Calculated properties

At the r2SCAN level, CuMg$_7$Hg$_{23}$BS$_{32}$ (No. 8) (elements: B and Cu) shows a minimum B/Cu site-exchange energy of -0.08 eV.